DFT results

alpha-gallium nitride, complex of hydrogen at an interstitial site and phosphorus substituting for nitrogen, charge 0, spin 1/2, about Cs symmetry, nucleus: Ga with 4 N at 1.91 to 1.96 Å, 4.21 Å from the atom with the most spin, mean of 2 alike by r2SCAN on HSE06 geometries (remark: this charge is never the stable one) → quadrupole coupling eQVzz/h of ⁶⁹Ga 6.42 MHz, net spin on the atom (in its Voronoi cell) 0.005 electrons